ωB97X-D3(BJ) run on homogeneous gas reaction TiBr₄ + GeH₃ → TiBr₃ + GeH₃Br (abstraction route) finished: Hirshfeld atomic charge of titanium in product 1 = 0.40 e, d(Ge–Br) of the new bond in the second product = 2.30 Å, Mayer bond order of the new Ge-Br bond in the second product = 1.01, Hirshfeld charge of the germanium atom in the second product = 0.30 e